Simulation summary

crystal, space group, system, functional, remark, result
3C-SiC, -, "Hf_C center, neutral, Hf relaxed off the site, like an interstitial beside a vacancy", HSE06 (partly with r2SCAN force constants) + T-matrix and Boltzmann transport, "the same calculation in r2SCAN missed its lab check; may not be converged in the phonon mesh; rough, as it's largely extrapolated to long waves; from a small supercell, whose images affect the defect strongly", "κ_ph (T = 300 K, n_def = 1 × 10²¹ cm⁻³) 34.8 W/mK"
pristine Cu2O(111), -, "ordered monolayer of the phosphonic acid C6H6F9O3P (R-PO(OH)2 → RPO3H* + H*, R = 1H,1H,2H,2H-perfluorohexyl, H* on a surface anion), 2.15 molecules per nm², 2 per cell", optB88-vdW on rev-vdW-DF2 geometries, "not checked against measurements; a non-stoichiometric surface may be more stable; a proton has passed between the heads, so the equation gives their average form; includes a rearrangement of the surface", monolayer formation energy per molecule from the uncoated substrate and the vapor (negative values favorable) -3.06 eV
Al(N(CH3)2)F2* on Al/Rh-terminated RhAl(110), -, -, detailed balance with unit sticking on r2SCAN+rVV10//rev-vdW-DF2, the same calculation in rev-vdW-DF2 missed its lab check on binding energies, log10 of the desorption rate constant in s⁻¹ at 200 °C -9.7; log10 of the desorption rate constant in s⁻¹ at 300 °C -4.9; log10 of the desorption rate constant in s⁻¹ at 400 °C -1.5
hexagonal GaN, P6_3mc, "wurtzite structure, in tension along [0001], other stresses relaxed", r²SCAN, -, volumetric strain at a tensile strain of 1% 0.6 %; volumetric strain at a tensile strain of 2.5% 1.6 %; volumetric strain at a tensile strain of 5% 3.3 %; volumetric strain at a tensile strain of 7.5% 5.2 %; volumetric strain at a tensile strain of 10% 7.3 %; volumetric strain at a tensile strain of 12.5% 9.6 %